beta-silicon nitride [P63/m], O-for-N substitution, N 2c site on the threefold axis, +1 charge state | DFT-r2SCAN | on-site IFC of O (softest axis): 10.3 eV/Å² | on-site force constant of O along the intermediate principal axis: 21.8 eV/Å² | on-site spring constant k_max of oxygen in the direction of greatest stiffness: 21.8 eV/Å²
gallium nitride (GaN), O interstitial, q = -2 | DFT-r2SCAN | on-site IFC of O (softest axis): 14.2 eV/Å² | on-site force constant of O along the intermediate principal axis: 22.3 eV/Å² | on-site spring constant k_max of oxygen in the direction of greatest stiffness: 22.3 eV/Å²